First-principles data

Q: What does r²SCAN give for La5Cu2Ga5 (space group C2/m)?
A: The enthalpy of formation is -0.52 eV/atom.

Task: estimate the r²SCAN result for V (space group P6₃/mmc, hexagonal).
Answer: enthalpy of formation 0.10 eV/atom

Task: estimate the r²SCAN result for Sr₂EuV₂O₈ (space group R-3m, rhombohedral).
Answer: enthalpy of formation -3.11 eV/atom

Q: What does r²SCAN give for Ho₂Zn₁₇ (space group R-3m, rhombohedral)?
A: The enthalpy of formation is -0.28 eV/atom.

Task: estimate the r²SCAN result for Ag2BiF6 (space group C2/m).
Answer: enthalpy of formation -1.80 eV/atom

Task: estimate the r2SCAN+rVV10 result for Ag₂MgCl₅ (space group C2/m, monoclinic).
Answer: enthalpy of formation -1.17 eV/atom

Task: estimate the r2SCAN+U result for W5O11(PO4)2 (space group P21/c).
Answer: enthalpy of formation -2.28 eV/atom

Task: estimate the r²SCAN result for Ba6In2Sn (space group Immm).
Answer: enthalpy of formation -0.46 eV/atom

Q: What does r²SCAN give for ZrTi₂Si (space group Cmcm, orthorhombic)?
A: The enthalpy of formation is -0.55 eV/atom.

Q: What does r²SCAN give for CsRb(N₃)₂ (space group I422, tetragonal)?
A: The enthalpy of formation is -0.18 eV/atom.

Q: What does r2SCAN+U give for Ni(NO₃)₃ (space group Ima2, orthorhombic)?
A: The enthalpy of formation is -0.42 eV/atom.

Q: What does r²SCAN give for Ca₃MgZn (space group Pm-3m, cubic)?
A: The enthalpy of formation is -0.07 eV/atom.

Task: estimate the r²SCAN result for Mg₂Mn₃ScS₈ (space group C2/m, monoclinic).
Answer: enthalpy of formation -1.30 eV/atom

Q: What does r²SCAN give for Cs₂GaH₅ (space group I4mm, tetragonal)?
A: The enthalpy of formation is -0.22 eV/atom.

Q: What does r²SCAN give for La2RuRh3 (space group P63/mmc)?
A: The enthalpy of formation is -0.55 eV/atom.

Q: What does r2SCAN+rVV10 give for CeGdSe₄S₂ (space group Amm2, orthorhombic)?
A: The enthalpy of formation is -1.49 eV/atom.